Computed values

* Pt3In2Bi in Cmcm: r²SCAN+rVV10 formation energy from the elements -0.49 eV per atom
* YPdZn in P-62m: r²SCAN formation energy from the elements -0.76 eV per atom
* rock-salt strontium sulfide: r²SCAN+rVV10 formation energy from the elements -2.49 eV per atom [experimental value: formation enthalpy = -472.4 kJ/mol (298 K)]
* Cu2NiTeO6 in I212121: r²SCAN+U formation energy from the elements -1.05 eV per atom
* Ti2ZnB2 in Cmmm: GGA-PBEsol formation energy from the elements -0.77 eV per atom
* Fe7Co2 in P-3m1: r²SCAN formation energy from the elements -0.11 eV per atom
* Y4Ni3Bi8 in P-42m: r²SCAN+rVV10 formation energy from the elements -0.58 eV per atom
* In3PS3 in Pmn2_1: r²SCAN+rVV10 formation energy from the elements -0.59 eV per atom
* La2SnO5 in Pnma: HSE formation energy from the elements -2.88 eV per atom
* Hg3Cd8RuTe12 in P1: r²SCAN+rVV10 formation energy from the elements -0.30 eV per atom
* Hg7Cd8ReTe8S8 in P1: r²SCAN+rVV10 formation energy from the elements -0.30 eV per atom
* BaSeO4 in Pnma: r²SCAN+rVV10 formation energy from the elements -1.93 eV per atom [experimental value: formation enthalpy = -1146.4 kJ/mol (single crystal, 298.15 K)]
* Sc2Co12P7 in P-6: r²SCAN formation energy from the elements -0.74 eV per atom
* LiAcBi in P-6m2: r²SCAN+rVV10 formation energy from the elements -0.92 eV per atom
* Ba2NdBiO6 in C2/m: r²SCAN formation energy from the elements -2.59 eV per atom
* Ta2CoB2 in P4/mbm: r²SCAN formation energy from the elements -0.70 eV per atom
* FeGeAsO6 in P-31c: HSE formation energy from the elements -1.50 eV per atom
* Ti5Fe4Cu in P4/mmm: r²SCAN formation energy from the elements -0.19 eV per atom
* Ti5MoN6 in P3_112: r²SCAN formation energy from the elements -1.69 eV per atom
* Sr2BeN2 in I4/mmm: r²SCAN formation energy from the elements -0.98 eV per atom
* In2SiS4 in C2/m: r²SCAN formation energy from the elements -0.46 eV per atom
* Mn5Co6Si in Immm: r²SCAN formation energy from the elements -0.24 eV per atom
* YCu2Ga2 in I4/mmm: r²SCAN formation energy from the elements -0.48 eV per atom
* TiTaSbO6 in P-1: r²SCAN formation energy from the elements -2.72 eV per atom